{"compound": "AsBa3H3P2Zn3", "space_group": "R3, #146", "method": "PBE0", "calculated E_gap [eV]": 2.73}
{"compound": "BaSr4N2S2", "space_group": "C2/m", "method": "DFT-HSE06", "calculated E_gap [eV]": 1.66}
{"compound": "As2CdK4", "space_group": "R-3m, #166", "system": "at 4 GPa", "method": "HSE06@PBE", "calculated lowest direct bandgap [eV]": 1.703}
{"compound": "ScRh2NiB", "space_group": "P4/mmm", "method": "RPA@r²SCAN", "formation energy [eV/atom]": -0.69}